{"compound": "Cs3Sc2NpTe6", "space_group": "C2/m", "method": "r²SCAN+rVV10", "normalized first moment of the occupied Np 5f projected density of states about the VBM [eV]": -0.49, "occupation n_5s per Te atom": 1.8, "normalized first moment of the occupied Te 5s projected density of states about the VBM [eV]": -10.69, "occupation n_5p per Te atom": 4.8, "normalized first moment of the occupied Te 5p projected density of states about the VBM [eV]": -2.17}
{"compound": "Fr2LuAgBr6", "space_group": "Fm-3m, cubic", "method": "r²SCAN+rVV10", "normalized first moment of the occupied Br 4p projected density of states about the VBM [eV]": -1.75}
{"compound": "Sn3GeTe4", "space_group": "R3m, rhombohedral", "method": "r²SCAN+rVV10", "normalized first moment of the occupied Ge 4p projected density of states about the VBM [eV]": -3.71, "occupation n_5s per Te atom": 1.8, "normalized first moment of the occupied Te 5s projected density of states about the VBM [eV]": -11.76, "occupation n_5p per Te atom": 4.2, "normalized first moment of the occupied Te 5p projected density of states about the VBM [eV]": -3.29}
{"compound": "Ca2PbCdCl8", "space_group": "P2/m, monoclinic", "method": "r²SCAN+rVV10", "normalized first moment of the occupied Cl 3p projected density of states about the VBM [eV]": -1.85}
{"compound": "Ge4Te9", "space_group": "Pca21", "method": "r²SCAN+rVV10", "normalized first moment of the occupied Te 5p projected density of states about the VBM [eV]": -2.24}
{"compound": "Cs5NbS4Br2", "space_group": "Amm2, orthorhombic", "method": "r²SCAN+rVV10", "normalized first moment of the occupied Br 4p projected density of states about the VBM [eV]": -1.40}
{"compound": "Zn2Si2SbAs3", "space_group": "C2", "method": "r²SCAN", "normalized first moment of the occupied Sb 5p projected density of states about the VBM [eV]": -2.69, "occupation n_4s per As atom": 1.6, "normalized first moment of the occupied As 4s projected density of states about the VBM [eV]": -11.22, "occupation n_4p per As atom": 4.0, "normalized first moment of the occupied As 4p projected density of states about the VBM [eV]": -3.26}
{"compound": "InHCl", "space_group": "I4/mmm, tetragonal", "method": "r²SCAN+rVV10", "normalized first moment of the occupied Cl 3p projected density of states about the VBM [eV]": -2.90}